Crystal  Symmetry  Theory  Remark  Magnetization M [μB/atom]
Ag2BeSiS4  I-4  r2SCAN+rVV10  -  0.00
orthorhombic Ca2Si  Pnma  DFT-r2SCAN  -  0.00
Sr16Zn7SnP16  P1  HSEsol  -  0.00
NaCuMnTe2  P3m1  r2SCAN+rVV10  -  0.00
VFe14Ge  Pm-3m  DFT-r2SCAN  -  2.08
La4Cu3Si  Pmm2  DFT-r2SCAN  -  0.00
Ca3CuAg  P21/m  DFT-r2SCAN  -  0.00
lutetium orthovanadate  Cmcm  DFT-HSE06  -  0.00
NpNi2Si2  I4/mmm  DFT-r2SCAN  -  0.00
Zr2V3Ni  P63/mmc  DFT-r2SCAN  -  0.00
K2(NO2)(NO3)  Cm  r2SCAN+rVV10  -  0.00
Hf2Ti3Ge4  P21/c  DFT-r2SCAN  -  0.00
Tl16Hg7OsTe16  P1  r2SCAN+rVV10  -  0.00
Cu18Sc17TiO36  P-3m1  r2SCANh  the magnetic order is undecided  0.01
thallium tantalum selenide  I-43m  r2SCAN+rVV10  -  0.00
Sr3Mg8Cr(PO4)8  P-1  PBE0  the magnetic order is undecided  0.08
BiCuP2S6  R-3  r2SCAN+rVV10  -  0.00
La5Ir19P12  P-62m  DFT-PBEsol  -  0.00
Pt2GeBi3  P21  DFT-r2SCAN  -  0.00
V7Ga  F4132  DFT-r2SCAN  the magnetic order is undecided  0.17
Ba2LaPaO6  Fm-3m  DFT-r2SCAN  -  0.00
HfMoN  P4/nmm  DFT-r2SCAN  -  0.00
Nb3N2  R-3c  DFT-r2SCAN  -  0.00
AgGaTeSe  I212121  r2SCAN+rVV10  -  0.00